| Formula | Symmetry | Case | Functional | Remark | Result |
|---|---|---|---|---|---|
| Ra2YMoO6 (radium yttrium molybdenum oxide) | Fm-3m | (1 1 0)-oriented surface, slab thickness = 8.9 Å | DFT (r2SCAN) | - | WF 2.8 eV |
| Pb3S2Se | Immm | - | hybrid DFT (HSE06) | - | computed band gap 0.8 eV |
| SnGe7Se8 | Cm | - | PET-OMat-S (machine-learned potential) | doubtful: it includes the strain energy of another functional's geometry | mixing energy relative to SnSe and GeSe in the Pnma structure 2.657 meV atom⁻¹ |
| SrPtAl2 | R-3m | neutral B interstitial, 32-atom cell, from the pure elements | hybrid DFT (HSE06) | doubtful: it includes the strain energy of another functional's geometry | E_f 0.5 eV |
| RbK2Nb3O9 (rubidium potassium niobium oxide) | P3m1 | - | DFT-PBEsol | - | electron band mass 0.73 m₀ |
| Cu3AsS4 | I-42m | - | vdW-DF-cx | doubtful: the average over energy may be far from the value at the Fermi level itself, and can even change the other way | near-Fermi-level density of states (DOS, window half-width ≈ 0.4 eV) 0.208 states/eV per atom |
| Li2IrBr6 (lithium iridium bromide) | P-31m | - | SCAN+rVV10 | - | near-Fermi-level density of states (DOS, window half-width ≈ 0.4 eV) 0.568 states/eV per atom; near-E_F spin polarization -25.14 %; maximum site-projected spin moment 0.459 Bohr magnetons |
| Nb-Bi compound Nb5Bi | Cmmm | (1 0 0)-oriented surface, slab thickness = 4.6 Å | AM05 | doubtful: it includes the strain energy of another functional's geometry | surface energy γ 1.9 J/m2 |